Simulation summary

HSE06 gives tetragonal AgMgGaTe3 [I-42d, #122] a computed minimum direct energy gap of 1.67 eV and a computed SOC-corrected band gap of 1.44 eV.
HSE06 predicts that monoclinic yttrium orthosilicate [C2/c, #15] has a computed minimum direct energy gap of 6.25 eV, a computed SOC-corrected band gap of 6.21 eV, a ρ of 4.19 g cm⁻³ and an energy above the convex hull of competing phases of 27 meV/atom. Experimentally, Y2SiO5 (phase not stated) has a density of 4.49 g/cm³.
HSE06 gives monoclinic Ag4CdGe2S7 [Cc, #9] a computed minimum direct energy gap of 1.92 eV, a ρ of 4.71 g cm⁻³ and an energy above the convex hull of competing phases of 3 meV/atom.
HSE06 predicts that Tl4SnI6 [Pbam] has a computed minimum direct energy gap of 2.76 eV and a computed SOC-corrected band gap of 2.14 eV.